Computed values

[RPA@r2SCAN] Sc2Au in No. 139: formation energy = -0.49 eV per atom
[N12] Ag7Ni3 in C2/m: formation energy = 0.17 eV per atom
[r2SCAN meta-GGA] NbZrGe2O8 in P-42m: formation energy = -2.37 eV per atom
[DFT (PBEsol)] HfZr4In in P4/mmm: formation energy = -0.11 eV per atom